Simulation summary

compound; method; result
P for Si in plane 2 (site 1, with 2 Ge and 2 Si as neighbours) at a contact of amorphous Ti0.50(Si,Ge)0.50 on Si0.5Ge0.5, sample 15; r²SCAN; "ΔV (doped − undoped) 0.0874 Å^3; residual energy E_res after removing the dopant 0.00077 eV; size of the volume change retained after the dopant is taken out 0.10 Å^3"
O/Mo(110) after exposure to 1 L of O2 at 600 K; PET-MAD (a learned potential); "adsorption energy of the last O atoms added -5.10 eV; average E_ads of O -5.07 eV"
CF2 inserting at F2Si in an F-capped Si2O2 ring; OrbMol (a learned potential, on PBE0 structures); "activation energy E_a 0.160 eV; reaction energy ΔE -1.747 eV"
Si hopping along Si³⁺-O-Si⁴⁺ at a Si(110)/SiO2 interface, model C (across 13: Si-O-Si 136°) at +3.2% strain; HSE06; "form. energy w.r.t. the atom in c-Si 2.49 eV; site energy difference (final site minus initial site) 0.0693 eV"
Se for Si in plane 5 (site 1, with 1 Ge and 3 Si as neighbours) at a contact of amorphous Ti0.33(Si,Ge)0.67 on Si0.5Ge0.5, sample 4; r²SCAN; "ΔV (doped − undoped) 8.41 Å^3; residual energy E_res after removing the dopant 0.0011 eV; size of the volume change retained after the dopant is taken out 0.24 Å^3"
atomic oxygen on a -3% strained V(110) surface; PET-MAD (a learned potential); "O adatom adsorption energy (1/4 ML) -6.42 eV; differential E_ad of O (θ from 1/4 to 1/2 ML) -5.48 eV; E_ads(O) from 1/2 to 1 ML -4.36 eV; vertical vibrational frequency of oxygen at a coverage of 1/4 monolayer 548 cm-1"
pathway for Al(NH2) insertion into the H3Si-SiH3 bond; MP2 (PySCF); "insertion barrier height 122.75 kJ/mol; reaction energy ΔE -98.03 kJ/mol; singlet–triplet splitting of the attacking species 227.74 kJ/mol"
sample 6 of the junction between amorphous Ti0.50Si0.50 and the underlying Si with one As atom in an interstice of the film (site 3, coordination shell of 2 Ti and 6 Si); r2SCAN (VASP, unrelaxed); "segregation energy with respect to a bulk site 3.19 eV; ΔΦ_Bn -0.0391 eV"
Ru (10-12) grain boundary with substitutional S at the loose site in a 2-fold supercell; PET-MAD (a learned potential); "segregation energy normalized by the number of defects -0.0357 eV; GB energy 0.722 J/m^2; excess volume ΔV/A 0.589 angstrom"
Sn for Si in the film (site 11, with 6 Ti and 2 Si as neighbours) at a contact of amorphous Ti0.62Si0.38 on Si, sample 2; PET-MAD (a learned potential, unrelaxed); segregation energy with respect to a bulk site 0.778 eV
interstitial sulfur occupying a film void with 1 Ti, 3 Ge and 3 Si neighbours (site 1) in wide model 3 of the amorphous Ti0.50(Si,Ge)0.50-on-Si0.5Ge0.5 contact; r²SCAN; "ΔV (doped − undoped) 10.2 Å^3; residual energy E_res after removing the dopant 0.63 eV; size of the volume change retained after the dopant is taken out 2.7 Å^3"
O2 on a clean Pt monolayer on Re(0001) under -2% strain; r2SCAN (VASP); "activation energy for O2 dissociation 0.41 eV; dissociative ΔE_ads of O2 -0.837 eV; Φ before O2 adsorption 5.00 eV"
O adsorbed on monolayer Rh on Pd/Ir(111) under +6% strain; PET-MAD (a learned potential); "O adatom adsorption energy (1/4 ML) -3.73 eV; differential E_ad of O (θ from 1/4 to 1/2 ML) -3.03 eV; E_ads(O) from 1/2 to 1 ML -2.26 eV; vertical vibrational frequency of oxygen at a coverage of 1/4 monolayer 412 cm-1"
Σ5(310) Rh GB interstitially co-doped with S at position 1 and H at position 2; LDA (CP2K, on a learned potential's structure); RA product 0.7019 fΩ m²
Mo Σ5(210) GB with C inserted into cavity 3; r2SCAN (VASP, on a learned potential's structure, mesh ang: 32); segregation energy normalized by the number of defects -2.44 eV
Be diffusing along the O-Si(IV)-O linkage in vitreous SiO2 (model A, around site 80, Si-O-Si bridging angles 138° and 171°); HSE06; "form. energy w.r.t. the atom in c-Si -0.111 eV; site energy difference (final site minus initial site) -0.168 eV"
sample 10 of the contact of amorphous Ti0.50Si0.50 on silicon with Si replaced by P at plane 3, site 2 (4 Si neighbours); r2SCAN (VASP, relaxed); "segregation energy with respect to a bulk site -0.286 eV; ΔΦ_Bn -0.355 eV; ΔV (doped − undoped) 0.0554 Å^3"
pathway for SiH(OH) insertion into the H3Si-OH bond; OrbMol (a learned potential, on PBE0 structures); "BE of the complex 35.14 kJ/mol; insertion barrier height 0.33 kJ/mol; reaction energy ΔE -181.99 kJ/mol"
Sb for Si in plane 3 (site 1, with 4 Si as neighbours) at a contact of amorphous Ni0.50Si0.50 on Si, sample 3; r2SCAN (VASP, relaxed, force limit: 0.02, k points: 4, spin orbit: False); "segregation energy with respect to a bulk site -0.579 eV; ΔΦ_Bn -0.801 eV; ΔV (doped − undoped) 7.31 Å^3"
a Σ19(331) grain boundary in Cu with S for its tight atom; LDA (Quantum ESPRESSO, on a learned potential's structure, mesh ang: 32); "segregation energy normalized by the number of defects -0.511 eV; GB energy 0.415 J/m^2"
oxygen on -3%-strained Ni_ML/Ag(111); PET-MAD (a learned potential); "O adatom adsorption energy (1/4 ML) -4.63 eV; differential E_ad of O (θ from 1/4 to 1/2 ML) -3.92 eV; E_ads(O) from 1/2 to 1 ML -2.48 eV; vertical vibrational frequency of oxygen at a coverage of 1/4 monolayer 346 cm-1"
Sb_Si at the a-Ti0.50Si0.50/Si interface (wide sample 6, layer 1, site 5, nearest neighbors: 1 Ti, 4 Si); r2SCAN (VASP, relaxed, force limit: 0.01); "segregation energy with respect to a bulk site -0.535 eV; ΔΦ_Bn -0.0821 eV; ΔV (doped − undoped) 7.99 Å^3"
oxygen on a monolayer of Ir on Pt on Ir(111) at -1.1% strain; the mean of r2SCAN and BEEF-vdW; "O adatom adsorption energy (1/4 ML) -1.90 eV; differential E_ad of O (θ from 1/4 to 1/2 ML) -1.40 eV; E_ads(O) from 1/2 to 1 ML -0.164 eV; work function change at 1/4 ML 0.21 eV; vertical vibrational frequency of oxygen at a coverage of 1/4 monolayer 532 cm-1; energy to exchange the top two layers with adsorbed oxygen 0.095 eV/atom"
O/Rh(111) after exposure to 100 L of O2 at 250 K; r2SCAN (VASP); "adsorption energy of the last O atoms added -1.96 eV; average E_ads of O -2.01 eV"
atomic oxygen on a +5% strained Cu(111) surface; HSE06 (VASP); "O adatom adsorption energy (1/4 ML) -1.21 eV; differential E_ad of O (θ from 1/4 to 1/2 ML) -0.178 eV; E_ads(O) from 1/2 to 1 ML 1.39 eV; work function change at 1/4 ML 1.03 eV"
a Σ3(111) grain boundary in W with P in hole 1; PET-MAD (a learned potential); "segregation energy normalized by the number of defects -2.40 eV; excess volume ΔV/A 0.788 angstrom"
Tl hopping along Si³⁺-H(for O)-Si⁴⁺ at a Si(110)/SiO2 interface, model C (across 1: Si-O-Si 123°) with charge +1; PET-MAD (a learned potential); "site energy difference (final site minus initial site) 0.625 eV; activation energy for migration 0.636 eV"
Sb for Si in plane 5 (site 1, with 2 Ge and 2 Si as neighbours) at a contact of amorphous Ti0.50(Si,Ge)0.50 on Si0.5Ge0.5, sample 2; PET-MAD (a learned potential, unrelaxed); segregation energy with respect to a bulk site 0.038 eV
the insertion of CF(OCH3) into H3Si-PH2; CCSD(T) at the basis limit; "BE of the complex 8.92 kJ/mol; insertion barrier height 60.98 kJ/mol; reaction energy ΔE -135.35 kJ/mol"
Σ19(116) grain boundary in molybdenum with interstitial carbon at site 3 and with sulfur and oxygen replacing the host atoms at the spacious and compressed sites respectively; r²SCAN; "segregation energy normalized by the number of defects -1.55 eV; GB energy -0.293 J/m^2; excess volume ΔV/A 1.23 angstrom; RA product 1.298 fΩ m²"
C atom moving along O-Si⁴⁺-O around site no. 31 (Si-O-Si bridges of 161° and 148°) at the interface between Si(001) and SiO2 in structural model A under a strain of -2.5%; HSE06 (CP2K, on a learned potential's structure); "site energy difference (final site minus initial site) -0.824 eV; activation energy for migration 1.83 eV"
O adsorbed on monolayer Re on Ir/Cu(111) under +3.8% strain; r2SCAN (our DFT code); "O adatom adsorption energy (1/4 ML) -3.35 eV; differential E_ad of O (θ from 1/4 to 1/2 ML) -3.27 eV; E_ads(O) from 1/2 to 1 ML -2.99 eV; vertical vibrational frequency of oxygen at a coverage of 1/4 monolayer 570 cm-1"